Simulation summary

| Compound | Symmetry | Method | Remark | Result |
|---|---|---|---|---|
| AlB4Cr4 (001) | Immm | RPBE | on the Cr side of (001), nearest to Cr | dissociation barrier of adsorbed H2 (RPBE) 0.25 eV; DFT-RPBE transition state energy for dissociative chemisorption of H2 -0.18 eV; dissociative chemisorption energy of H2 with fragments on neighbouring sites at the RPBE level -0.47 eV |
| AgCd4Li3Rh4Sn4 (110) | P-43m | RPBE | on the LiRh2AgCd2Sn2 side of (110), next to Rh | dissociation barrier of adsorbed H2 (RPBE) 0.06 eV; dissociative chemisorption energy of H2 with fragments on neighbouring sites at the RPBE level -0.18 eV |